| compound | space group | case | theory | result |
|---|---|---|---|---|
| Cs6O | I4/mmm | - | r2SCAN | least plasma energy over polarisations 1.83 eV; ratio of the second-greatest to the greatest of the three principal plasma energies 1; share of sunlight that a flat surface absorbs 58 %; transmittance of daylight through a film 10 nm thick 91 %; plasmonic quality −ε1/ε2 at 633 nm 0.53; reflectance at 633 nm 34 % |
| La2PbSe | P4/mmm | wavelength: 633, thickness: 10 | r2SCAN | least plasma energy over polarisations 2.07 eV; ratio of the second-greatest to the greatest of the three principal plasma energies 1; reflectance at 633 nm 34 %; plasmonic quality −ε1/ε2 at 633 nm 0.00; lightness L* 64; redness a* 1 |
| In₁₁HfSn₄O₂₄ | No. 5 | wavelength: 633, thickness: 10 | r²SCAN+rVV10 | least plasma energy over polarisations 0.81 eV; ratio of the second-greatest to the greatest of the three principal plasma energies 0.54; width of the clear window above the lowest plasmon 0.63 eV; reflectance at 633 nm 15 %; plasmonic quality −ε1/ε2 at 633 nm 0.00; lightness L* 41 |
| Cu4AlS5 | I-4 | - | r2SCAN | least plasma energy over polarisations 2.87 eV; ratio of the second-greatest to the greatest of the three principal plasma energies 1; share of sunlight that a flat surface absorbs 47 %; transmittance of daylight through a film 10 nm thick 90 %; plasmonic quality −ε1/ε2 at 633 nm 1.19; reflectance at 633 nm 50 % |
| Li₂Ca₆Sc₄O₁₁ | No. 164 | - | r2SCAN | least plasma energy over polarisations 0.65 eV; ratio of the second-greatest to the greatest of the three principal plasma energies 1; share of sunlight that a flat surface absorbs 68 %; transmittance of daylight through a film 200 nm thick 12 %; plasmonic quality −ε1/ε2 at 555 nm 0.00; reflectance at 555 nm 6 % |
| Ba₅Zr₂Ti₂WN₁₀ | No. 75 | wavelength: 1550, thickness: 10 | r²SCAN+rVV10 | least plasma energy over polarisations 1.91 eV; ratio of the second-greatest to the greatest of the three principal plasma energies 0.98; reflectance at 1550 nm 49 %; plasmonic quality −ε1/ε2 at 1550 nm 1.03; lightness L* 51; redness a* -3 |
| Ba₅Bi₆O₁₈ | No. 150 | - | r2SCAN | least plasma energy over polarisations 3.58 eV; ratio of the second-greatest to the greatest of the three principal plasma energies 0.98; share of sunlight that a flat surface absorbs 56 %; transmittance of daylight through a film 10 nm thick 86 %; plasmonic quality −ε1/ε2 at 633 nm 0.00; reflectance at 633 nm 4 % |
| ZrN | No. 194 | wavelength: 800, thickness: 10 | PBEsol | least plasma energy over polarisations 3.59 eV; ratio of the second-greatest to the greatest of the three principal plasma energies 0.48; reflectance at 800 nm 53 %; plasmonic quality −ε1/ε2 at 800 nm 0.00; lightness L* 65; redness a* 2 |
| RbB₄N₄ | No. 187 | - | r2SCAN | least plasma energy over polarisations 1.07 eV; ratio of the second-greatest to the greatest of the three principal plasma energies 1; share of sunlight that a flat surface absorbs 61 %; transmittance of daylight through a film 200 nm thick 17 %; plasmonic quality −ε1/ε2 at 555 nm 0.00; reflectance at 555 nm 15 % |
| Sr₃FeVReO₉ | No. 164 | - | r2SCAN | least plasma energy over polarisations 1.49 eV; ratio of the second-greatest to the greatest of the three principal plasma energies 1; share of sunlight that a flat surface absorbs 69 %; transmittance of daylight through a film 200 nm thick 24 %; plasmonic quality −ε1/ε2 at 555 nm 0.00; reflectance at 555 nm 13 % |
| MgPt₂Al₄ | No. 166 | wavelength: 800, thickness: 10 | PBEsol | least plasma energy over polarisations 6.69 eV; ratio of the second-greatest to the greatest of the three principal plasma energies 1; width of the clear window above the lowest plasmon 0.00 eV; reflectance at 800 nm 82 %; plasmonic quality −ε1/ε2 at 800 nm 2.71; lightness L* 69 |
| Y₆FeSb₂ | No. 189 | wavelength: 555, thickness: 10 | r2SCAN | least plasma energy over polarisations 0.72 eV; ratio of the second-greatest to the greatest of the three principal plasma energies 0.56; reflectance at 555 nm 40 %; plasmonic quality −ε1/ε2 at 555 nm 0.00; lightness L* 70; redness a* 2 |
| NbNCl | No. 59 | - | r2SCAN | least plasma energy over polarisations 0.16 eV; ratio of the second-greatest to the greatest of the three principal plasma energies 0.36; share of sunlight that a flat surface absorbs 60 %; transmittance of daylight through a film 10 nm thick 83 %; plasmonic quality −ε1/ε2 at 633 nm 0.00; reflectance at 633 nm 45 % |
| CsCl-type TiFe | - | wavelength: 633, thickness: 10 | r2SCAN | least plasma energy over polarisations 3.70 eV; ratio of the second-greatest to the greatest of the three principal plasma energies 1; reflectance at 633 nm 59 %; plasmonic quality −ε1/ε2 at 633 nm 0.00; lightness L* 81; redness a* 1 |
| Sc3Se4 | Cmmm | - | r2SCAN | least plasma energy over polarisations 3.12 eV; ratio of the second-greatest to the greatest of the three principal plasma energies 0.97; share of sunlight that a flat surface absorbs 69 %; transmittance of daylight through a film 10 nm thick 66 %; plasmonic quality −ε1/ε2 at 633 nm 0.00; reflectance at 633 nm 21 % |
| Li₃MgHf₈Zr₄N₁₆ | No. 139 | wavelength: 633, thickness: 10 | PBEsol | least plasma energy over polarisations 5.26 eV; ratio of the second-greatest to the greatest of the three principal plasma energies 1; width of the clear window above the lowest plasmon 0.30 eV; reflectance at 633 nm 5 %; plasmonic quality −ε1/ε2 at 633 nm 0.00; lightness L* 43 |
| BaLaSn₂O₆ | No. 155 | - | r²SCAN+rVV10 | least plasma energy over polarisations 3.38 eV; ratio of the second-greatest to the greatest of the three principal plasma energies 1; share of sunlight that a flat surface absorbs 66 %; transmittance of daylight through a film 10 nm thick 95 %; plasmonic quality −ε1/ε2 at 633 nm 0.00; reflectance at 633 nm 2 % |
| Cu2SCl | P-3m1 | - | r2SCAN | least plasma energy over polarisations 0.37 eV; ratio of the second-greatest to the greatest of the three principal plasma energies 1; share of sunlight that a flat surface absorbs 59 %; transmittance of daylight through a film 200 nm thick 13 %; plasmonic quality −ε1/ε2 at 555 nm 0.00; reflectance at 555 nm 6 % |
| Au₂Zn₃ | No. 63 | wavelength: 633, thickness: 10 | r²SCAN+rVV10 | least plasma energy over polarisations 6.60 eV; ratio of the second-greatest to the greatest of the three principal plasma energies 0.89; reflectance at 633 nm 74 %; plasmonic quality −ε1/ε2 at 633 nm 0.96; lightness L* 86; redness a* 4 |
| Ga₄GeN₅ | No. 82 | - | r²SCAN+rVV10 | least plasma energy over polarisations 3.80 eV; ratio of the second-greatest to the greatest of the three principal plasma energies 0.93; share of sunlight that a flat surface absorbs 54 %; transmittance of daylight through a film 10 nm thick 96 %; plasmonic quality −ε1/ε2 at 633 nm 0.00; reflectance at 633 nm 1 % |
| MgAgSn | No. 216 | - | r2SCAN | least plasma energy over polarisations 6.82 eV; ratio of the second-greatest to the greatest of the three principal plasma energies 1; share of sunlight that a flat surface absorbs 33 %; transmittance of daylight through a film 10 nm thick 54 %; plasmonic quality −ε1/ε2 at 633 nm 0.00; reflectance at 633 nm 17 % |
| Sn₃SbO₈ | No. 71 | - | r2SCAN | least plasma energy over polarisations 2.34 eV; ratio of the second-greatest to the greatest of the three principal plasma energies 0.85; share of sunlight that a flat surface absorbs 73 %; transmittance of daylight through a film 10 nm thick 91 %; plasmonic quality −ε1/ε2 at 633 nm 0.00; reflectance at 633 nm 12 % |
| YAl₂C₂ | No. 164 | - | r2SCAN | least plasma energy over polarisations 1.37 eV; ratio of the second-greatest to the greatest of the three principal plasma energies 1; share of sunlight that a flat surface absorbs 50 %; transmittance of daylight through a film 200 nm thick 0.00 %; plasmonic quality −ε1/ε2 at 555 nm 0.00; reflectance at 555 nm 19 % |
| CaHf₃S₆ | No. 12 | - | r²SCAN+rVV10 | least plasma energy over polarisations 1.52 eV; ratio of the second-greatest to the greatest of the three principal plasma energies 1; share of sunlight that a flat surface absorbs 61 %; transmittance of daylight through a film 10 nm thick 90 %; plasmonic quality −ε1/ε2 at 633 nm 0.00; reflectance at 633 nm 10 % |
| Cu₃ZnPo₄ | No. 121 | - | r²SCAN+rVV10 | least plasma energy over polarisations 3.96 eV; ratio of the second-greatest to the greatest of the three principal plasma energies 0.91; share of sunlight that a flat surface absorbs 44 %; transmittance of daylight through a film 10 nm thick 83 %; plasmonic quality −ε1/ε2 at 633 nm 1.46; reflectance at 633 nm 60 % |
| Tb₈P₂S₇ | No. 162 | - | r2SCAN | least plasma energy over polarisations 2.77 eV; ratio of the second-greatest to the greatest of the three principal plasma energies 1; share of sunlight that a flat surface absorbs 50 %; transmittance of daylight through a film 200 nm thick 22 %; plasmonic quality −ε1/ε2 at 555 nm 0.00; reflectance at 555 nm 5 % |
| Be12SiB6 | P3m1 | wavelength: 633, thickness: 10 | PBEsol | least plasma energy over polarisations 3.11 eV; ratio of the second-greatest to the greatest of the three principal plasma energies 1; width of the clear window above the lowest plasmon 0.00 eV; reflectance at 633 nm 26 %; plasmonic quality −ε1/ε2 at 633 nm 0.00; lightness L* 52 |
| Y₆Bi₂O₇ | No. 115 | - | r2SCAN | least plasma energy over polarisations 0.01 eV; ratio of the second-greatest to the greatest of the three principal plasma energies 1; share of sunlight that a flat surface absorbs 52 %; transmittance of daylight through a film 10 nm thick 95 %; plasmonic quality −ε1/ε2 at 633 nm 0.00; reflectance at 633 nm 55 % |
| Ca₉Pd | No. 164 | - | r2SCAN | least plasma energy over polarisations 2.24 eV; ratio of the second-greatest to the greatest of the three principal plasma energies 1; share of sunlight that a flat surface absorbs 33 %; transmittance of daylight through a film 10 nm thick 56 %; plasmonic quality −ε1/ε2 at 633 nm 1.13; reflectance at 633 nm 67 % |
| Sc₁₇Ti₁₈N₃₆ | No. 119 | wavelength: 633, thickness: 10 | PBEsol | least plasma energy over polarisations 2.95 eV; ratio of the second-greatest to the greatest of the three principal plasma energies 1; width of the clear window above the lowest plasmon 0.00 eV; reflectance at 633 nm 23 %; plasmonic quality −ε1/ε2 at 633 nm 0.00; lightness L* 54 |
| KB₆ | No. 221 | - | r2SCAN | least plasma energy over polarisations 4.57 eV; ratio of the second-greatest to the greatest of the three principal plasma energies 1; share of sunlight that a flat surface absorbs 42 %; transmittance of daylight through a film 200 nm thick 43 %; plasmonic quality −ε1/ε2 at 555 nm 0.00; reflectance at 555 nm 1 % |
| Na₇SBr₂ | No. 123 | - | r²SCAN+rVV10 | least plasma energy over polarisations 1.37 eV; ratio of the second-greatest to the greatest of the three principal plasma energies 1; share of sunlight that a flat surface absorbs 43 %; transmittance of daylight through a film 10 nm thick 91 %; plasmonic quality −ε1/ε2 at 633 nm 1.12; reflectance at 633 nm 71 % |